Calculations on a shorted capacitor of polar (Pca21) Hf0.5Zr0.5O2 (001) between Mo(110) electrodes (8 cation planes thick, ordered alloy, bcc Mo strained to fit the film, abrupt single-domain model, polarization counted from cubic fluorite, polarized from bottom to top, with one added H atom between cation planes 4 and 5 from the bottom, one per 79 Å², neutral cell) with r2SCAN+rVV10 (remark: not checked against measurements; includes a change in the film far from the defect) yield a formation energy of the added H (relative to H2 at 0 K, uncorrected) of 1.25 eV.